Simulation summary

WAl2O6 [P-31m, No. 162] was studied in HSE06, where its calculated least direct gap equals 4.27 eV.
Within r2SCAN, CuNi7GeSi3 [Pm, No. 6] is found to have a bulk modulus of 201 GPa.
Sn3PtO8 [Pmn2_1, No. 31] was studied in r2SCAN+rVV10, where its mass that the first step gives off as O2 equals 1.6 %.
Within r2SCAN+rVV10, RbNa2Th6Mg8P8N6H [I4/mmm] is found to have a magnetic moment of 0.0 μB/atom.
Within r2SCAN+U, Mo7Ta8CuO32 [Fmmm, No. 69] is found to have a density of 7.85 g/cm³ and an energy above competing phases of 46 meV/atom.
TiMnCoNiSb2 [R3m] was studied in r2SCAN (remark: the magnetic order is undecided), where its magnetic moment equals 0.7 μB/atom.
Zn5S3F4 [C222_1, No. 20] was studied in HSE06, where its calculated least direct gap equals 3.21 eV.
Within r2SCAN, Ti19N20 [Pmmm, No. 47] is found to have a volume of 10 Å³/atom.